Calculations on WO3 (R-3c) with DFT-r2SCAN yield an energy above the ground-state hull of 40 meV atom⁻¹, an E<sub>coh</sub> of 6.40 eV per atom, a density ρ of 7.37 g/cm^3 and an E<sub>form</sub> (SOC) of -2.258 eV per atom. Measurements on WO3 (P21/c) find a cohesive energy of 6.3217 eV per atom (standard enthalpy of atomisation at 298 K) and a formation enthalpy of -201.45 kcal/mol (298 K, yellow form). Measurements on WO3 (α) find a density of 7.29 g/cm³ (theoretical (fully dense) density). Calculations on CaYAuTe<sub>3</sub> (No. 63) with r²SCAN+rVV10 yield an electron band mass of 0.69 m_0. With DFT-r2SCAN, we obtain for Ca<sub>2</sub>AgIn<sub>3</sub> (No. 25) a mean Bader charge on calcium atoms of 1.37 e, a mean Bader charge on silver atoms of -0.81 e and a mean Bader charge on indium atoms of -0.64 e. With DFT-r2SCAN, we obtain for Ca<sub>2</sub>RuPtSn<sub>4</sub> (No. 38) a ρλ along the worst axis of 30.0 ×10⁻¹⁶ Ω m². With DFT-r2SCAN, we obtain for AgAuSe<sub>4</sub> (No. 13) an electron DOS effective mass of 0.36 m_0, an electron effective density of states (Nc) at room temperature of 5.3e+18 cm⁻³, an energy separation between the two lowest conduction bands of 0.17 eV, an effective mass of holes of 0.47 m_0, a density-of-states mass m<sub>d</sub>* for holes of 0.71 m_0 and an effective DOS N<sub>v</sub> (T = 300 K) of 1.5e+19 cm⁻³. Calculations on Sc<sub>2</sub>FeRh<sub>5</sub>B<sub>2</sub> (No. 127) with DFT-r2SCAN yield an occupation n_3d per Sc atom of 1.7, a normalized first moment of the occupied Sc 3d projected density of states about E<sub>F</sub> of -2.95 eV, an occupation n_3d per Fe atom of 6.3, a normalized first moment of the occupied Fe 3d projected density of states about E<sub>F</sub> of -4.05 eV, an occupation n_4d per Rh atom of 8.3 and a normalized first moment of the occupied Rh 4d projected density of states about E<sub>F</sub> of -3.34 eV. With DFT-r2SCAN, we obtain for LuCo<sub>2</sub>Ge<sub>2</sub> (No. 139) an imaginary dielectric function ε<sub>2</sub> (interband only) at 0.5 eV of 71, an imaginary dielectric function ε<sub>2</sub> (interband only) at 0.75 eV of 38, an imaginary dielectric function ε<sub>2</sub> (interband only) at 1 eV of 32, an imaginary dielectric function ε<sub>2</sub> (interband only) at 1.25 eV of 28, an imaginary dielectric function ε<sub>2</sub> (interband only) at 1.5 eV of 20 and an imaginary dielectric function ε<sub>2</sub> (interband only) at 2 eV of 14. With DFT-r2SCAN, we obtain for Au<sub>3</sub>Zn<sub>2</sub>In<sub>2</sub> (No. 12) a spectral width of the hyperbolic regime of 0.00 eV and a mean imaginary part of the interband dielectric function from 800 to 2500 nm of 44. Calculations on Ca<sub>2</sub>Rh<sub>2</sub>Bi (No. 15) with DFT-r2SCAN yield a ρλ along the worst axis of 60.4 ×10⁻¹⁶ Ω m². Calculations on Ti<sub>5</sub>Zn<sub>2</sub>Sn (No. 139) with DFT-r2SCAN yield an occupation n_3d per Ti atom of 3.0, a normalized first moment of the occupied Ti 3d projected density of states about E<sub>F</sub> of -1.38 eV, an occupation n_3d per Zn atom of 9.9, a normalized first moment of the occupied Zn 3d projected density of states about E<sub>F</sub> of -7.27 eV, an occupation n_5s per Sn atom of 1.4 and a normalized first moment of the occupied Sn 5s projected density of states about E<sub>F</sub> of -8.35 eV. Calculations on FeCo<sub>2</sub>SnN (No. 123) with DFT-r2SCAN yield an average Bader volume per Fe atom of 10.2 Å^3, an average Bader volume per Co atom of 10.8 Å^3, an average Bader volume per Sn atom of 17.3 Å^3 and an average Bader volume per N atom of 8.3 Å^3. With r²SCAN+rVV10, we obtain for CdSb<sub>2</sub> (No. 98) an average Bader volume per Cd atom of 25.1 Å^3 and an average Bader volume per Sb atom of 34.6 Å^3. With DFT-r2SCAN, we obtain for Sr<sub>2</sub>Pt<sub>4</sub>InAs<sub>3</sub> (No. 115) a Fermi-level density of states of 0.53 per eV per atom. With r²SCAN+rVV10, we obtain for Al<sub>2</sub>GeTe (No. 122) an electron band mass of 0.38 m_0. Calculations on ZrNbPd (No. 129) with DFT-r2SCAN yield a real relative permittivity (n² − k²) at 633 nm of -0.63 and an absorptive part ε<sub>2</sub> of the complex permittivity for 633 nm light of 25. With DFT-r2SCAN, we obtain for CaCrO4 (Cmcm) a ΔE<sub>f</sub> of -2.49 eV per atom. When CaCrO4 (tetragonal, I41/amd) is measured, the formation enthalpy is -1379 kJ/mol, or -2.382 eV/atom. With DFT-r2SCAN, we obtain for Bi<sub>2</sub>PoO<sub>4</sub>Se (No. 123) an energy above the ground-state hull of 27 meV atom⁻¹, an E<sub>coh</sub> of 3.61 eV per atom, a density ρ of 9.58 g/cm^3 and an E<sub>form</sub> (SOC) of -0.837 eV per atom. Calculations on Sn<sub>2</sub>Te<sub>2</sub>Se (No. 166) with r²SCAN+rVV10 yield a mean Bader charge on tin atoms of 0.85 e, a mean Bader charge on tellurium atoms of -0.46 e and a mean Bader charge on selenium atoms of -0.79 e. With DFT-r2SCAN, we obtain for CoIr<sub>2</sub> (No. 62) a net magnetization of 0.00 μB/atom. With DFT-r2SCAN, we obtain for Ta6C5 (P3112) a mean Bader charge on tantalum atoms of 1.69 e and a mean Bader charge on carbon atoms of -2.03 e. Calculations on NaAlNb(PO<sub>4</sub>)<sub>3</sub> (No. 161) with DFT-r2SCAN yield an average Bader volume per Na atom of 9.5 Å^3, an average Bader volume per Al atom of 3.2 Å^3, an average Bader volume per Nb atom of 8.7 Å^3, an average Bader volume per P atom of 2.8 Å^3 and an average Bader volume per O atom of 16.2 Å^3. Calculations on CoPd<sub>2</sub>S<sub>4</sub> (No. 74) with DFT-r2SCAN yield a partial DOS of Co 3d states at E<sub>F</sub> per eV and Co atom of 0.52, a partial DOS of Pd 4d states at E<sub>F</sub> per eV and Pd atom of 0.45 and a partial DOS of S 3p states at E<sub>F</sub> per eV and S atom of 0.41. Calculations on Y<sub>3</sub>Pd<sub>4</sub>Zn<sub>7</sub> (No. 12) with DFT-r2SCAN yield a ρλ along the worst axis of 22.2 ×10⁻¹⁶ Ω m². Calculations on Ca<sub>2</sub>CrAsO<sub>6</sub> (No. 11) with r²SCAN+U yield an electron band mass of 1.00 m_0.